Calculated properties

When polar orthorhombic HfO2 whose cation sites are 6.25% Gd and 6.25% Sc, with 3.12% of the O sites vacant to compensate (zero stress, single Hf28Gd2Sc2O62 SQS, single domain, axis 1 ∥ long axis, axis 3 ∥ P (fluorite reference)) is calculated with r²SCAN+rVV10 (remark: not checked against measurements), the C44 is 83 GPa, the C55 is 79 GPa and the C66 is 112 GPa.
We ran LDA on polar orthorhombic HfO2 (space group Pca2_1) with 6.25% of the cations replaced by Y and 6.25% by Ta (zero stress, single Hf28Y2Ta2O64 SQS, single domain, axis 1 ∥ long axis, axis 3 ∥ P (fluorite reference)) (remark: not checked against measurements) and found that its C44 is 94 GPa, its C55 is 98 GPa and its C66 is 140 GPa.
When ZrO2, polar orthorhombic Pca21 structure, O sublattice 1.56% vacant with no charge compensation ((111) thin film biaxially strained by +2%, Zr32O63 simulation cell, single-domain state, x_1 along the long axis, x_3 along P measured from fluorite) is calculated with LDA (remark: not checked against measurements), the C44 is 80 GPa, the C55 is 77 GPa and the C66 is 115 GPa.
When polar orthorhombic (Pca21) ZrO2 with Dy on 12.5% of the cation sites and compensating vacancies on 3.12% of the O sites (zero stress, single Zr28Dy4O62 SQS, single domain, axis 1 ∥ long axis, axis 3 ∥ P (fluorite reference)) is calculated with PBEsol (remark: not checked against measurements; a more distorted form of the stress-free polar phase is lower), the C44 is 66 GPa, the C55 is 65 GPa and the C66 is 95 GPa.
We ran PBEsol on polar orthorhombic (Pca21) Hf0.5Zr0.5O2 with Sr on 6.25% of the cation sites and compensating vacancies on 3.12% of the O sites (coherently strained (001) film, 0% biaxial, disorder represented by one Hf15Zr15Sr2O62 quasirandom cell, single ferroelectric domain, 1-axis long, 3-axis parallel to the fluorite-referenced polarization) (remark: not checked against measurements) and found that its C44 is 81 GPa, its C55 is 72 GPa and its C66 is 99 GPa.
When polar orthorhombic (Pca21) ZrO2 with Sr on 6.25% of the cation sites and compensating vacancies on 3.12% of the O sites (coherently strained (001) film, -2% biaxial, disorder represented by one Zr30Sr2O62 quasirandom cell, single ferroelectric domain, 1-axis long, 3-axis parallel to the fluorite-referenced polarization) is calculated with LDA (remark: not checked against measurements), the C44 is 83 GPa, the C55 is 82 GPa and the C66 is 112 GPa.
When polar orthorhombic (Pca21) ZrO2 with Y on 6.25% of the cation sites and compensating vacancies on 1.56% of the O sites (coherently strained (111) film, -3% biaxial, disorder represented by one Zr30Y2O63 quasirandom cell, single ferroelectric domain, 1-axis long, 3-axis parallel to the fluorite-referenced polarization) is calculated with PBEsol (remark: not checked against measurements), the C44 is 72 GPa, the C55 is 70 GPa and the C66 is 109 GPa.
When polar orthorhombic (Pca21) ZrO2 with Ba on 3.12% of the cation sites and compensating vacancies on 1.56% of the O sites (coherently strained (001) film, +2% biaxial, disorder represented by one Zr31BaO63 quasirandom cell, single ferroelectric domain, 1-axis long, 3-axis parallel to the fluorite-referenced polarization) is calculated with r2SCAN (remark: not checked against measurements), the C44 is 75 GPa, the C55 is 50 GPa and the C66 is 82 GPa.
When Ti-alloyed polar Pca2₁ HfO2 with Ti on 6.25% of cation sites (coherently strained (111) film, -1% biaxial, disorder represented by one Hf30Ti2O64 quasirandom cell, single ferroelectric domain, 1-axis long, 3-axis parallel to the fluorite-referenced polarization) is calculated with r2SCAN (remark: not checked against measurements), the C44 is 96 GPa, the C55 is 94 GPa and the C66 is 139 GPa.
When HfO2, polar orthorhombic Pca21 structure, O sublattice 1.56% vacant with no charge compensation ((001) thin film biaxially strained by -2%, Hf32O63 simulation cell, single-domain state, x_1 along the long axis, x_3 along P measured from fluorite) is calculated with PBEsol (remark: not checked against measurements), the C44 is 94 GPa, the C55 is 104 GPa and the C66 is 151 GPa.
We ran LDA on ZrO2, polar orthorhombic Pca21 structure, O sublattice 1.56% vacant with no charge compensation (stress-free Zr32O63 cell, monodomain, 1 = long axis, 3 = polarization direction with fluorite as the nonpolar reference) (remark: not checked against measurements) and found that its C44 is 86 GPa, its C55 is 94 GPa and its C66 is 131 GPa.
When Ge-alloyed polar Pca2₁ ZrO2 with Ge on 9.38% of cation sites (zero stress, single Zr29Ge3O64 SQS, single domain, axis 1 ∥ long axis, axis 3 ∥ P (fluorite reference)) is calculated with LDA (remark: not checked against measurements), the C44 is 69 GPa, the C55 is 56 GPa and the C66 is 100 GPa.
We ran HSE06 on polar orthorhombic (Pca21) Hf0.5Zr0.5O2 with uncompensated vacancies on 4.69% of the O sites (stress-free, one quasi-random Hf16Zr16O61 cell, single domain, axis 1 the long one and 3 along the polarization as counted from fluorite) (remark: not checked against measurements) and found that its C44 is 93 GPa, its C55 is 88 GPa and its C66 is 129 GPa.
We ran PBEsol on polar orthorhombic (Pca21) HfO2 with Mg on 6.25% of the cation sites and compensating vacancies on 3.12% of the O sites ((111) film at 0% biaxial strain, one quasi-random Hf30Mg2O62 cell, single domain, axis 1 the long one and 3 along the polarization as counted from fluorite) (remark: not checked against measurements) and found that its C44 is 77 GPa, its C55 is 79 GPa and its C66 is 105 GPa.
When polar orthorhombic (Pca21) Hf0.5Zr0.5O2 with Co on 6.25% of the cation sites and compensating vacancies on 3.12% of the O sites (zero stress, single Hf15Zr15Co2O62 SQS, single domain, axis 1 ∥ long axis, axis 3 ∥ P (fluorite reference)) is calculated with r²SCAN+rVV10 (remark: not checked against measurements), the C44 is 74 GPa, the C55 is 77 GPa and the C66 is 104 GPa.
We ran LDA on C-alloyed polar Pca2₁ ZrO2 with C on 6.25% of cation sites (zero stress, single Zr30C2O64 SQS, single domain, axis 1 ∥ long axis, axis 3 ∥ P (fluorite reference)) (remark: not checked against measurements) and found that its C44 is 73 GPa, its C55 is 75 GPa and its C66 is 105 GPa.
We ran r2SCAN on polar orthorhombic ZrO2 whose cation sites are 6.25% La and 3.12% Ce, with 1.56% of the O sites vacant to compensate (zero stress, single Zr29La2CeO63 SQS, single domain, axis 1 ∥ long axis, axis 3 ∥ P (fluorite reference)) (remark: not checked against measurements) and found that its C44 is 77 GPa, its C55 is 66 GPa and its C66 is 99 GPa.
We ran HSE06 on FE-phase ZrO2 (Pca21) with [La] = 6.25% of cation sites, compensating [V_O] = 1.56% of O sites and the dopants filling consecutive cation c-planes one by one (stress-free Zr30La2O63 cell, monodomain, 1 = long axis, 3 = polarization direction with fluorite as the nonpolar reference) (remark: not checked against measurements) and found that its C44 is 78 GPa, its C55 is 72 GPa and its C66 is 105 GPa.
When polar orthorhombic Hf0.5Zr0.5O2 (space group Pca2_1) with 3.12% of the cations replaced by Al and 3.12% by Ta (zero stress, single Hf15Zr15AlTaO64 SQS, single domain, axis 1 ∥ long axis, axis 3 ∥ P (fluorite reference)) is calculated with PBEsol (remark: not checked against measurements), the C44 is 83 GPa, the C55 is 83 GPa and the C66 is 121 GPa.
When polar orthorhombic (Pca21) HfO2 with Y on 6.25% of the cation sites and compensating vacancies on 1.56% of the O sites (zero stress, single Hf30Y2O63 SQS, single domain, axis 1 ∥ long axis, axis 3 ∥ P (fluorite reference)) is calculated with r2SCAN (remark: not checked against measurements), the C44 is 90 GPa, the C55 is 81 GPa and the C66 is 121 GPa.
We ran PBEsol on polar orthorhombic (Pca21) Hf0.5Zr0.5O2 with Lu on 6.25% of the cation sites and compensating vacancies on 1.56% of the O sites (coherently strained (001) film, -2% biaxial, disorder represented by one Hf15Zr15Lu2O63 quasirandom cell, single ferroelectric domain, 1-axis long, 3-axis parallel to the fluorite-referenced polarization) (remark: not checked against measurements) and found that its C44 is 83 GPa, its C55 is 88 GPa and its C66 is 129 GPa.
We ran r2SCAN on polar orthorhombic (Pca21) HfO2 with Ba on 6.25% of the cation sites and Mo on 6.25% of the cation sites (stress-free, one quasi-random Hf28Ba2Mo2O64 cell, single domain, axis 1 the long one and 3 along the polarization as counted from fluorite) (remark: not checked against measurements) and found that its C44 is 67 GPa, its C55 is 47 GPa and its C66 is 80 GPa.
When polar orthorhombic Hf0.5Zr0.5O2 (space group Pca2_1) with 6.25% of the cations replaced by Ba and 12.5% by Ta (zero stress, single Hf13Zr13Ta4Ba2O64 SQS, single domain, axis 1 ∥ long axis, axis 3 ∥ P (fluorite reference)) is calculated with r²SCAN+rVV10 (remark: not checked against measurements), the C44 is 87 GPa, the C55 is 81 GPa and the C66 is 109 GPa.
When polar orthorhombic ZrO2 (space group Pca2_1) with 6.25% of the cations replaced by Ga and 6.25% by Ta (zero stress, single Zr28Ga2Ta2O64 SQS, single domain, axis 1 ∥ long axis, axis 3 ∥ P (fluorite reference)) is calculated with LDA (remark: not checked against measurements), the C44 is 79 GPa, the C55 is 83 GPa and the C66 is 117 GPa.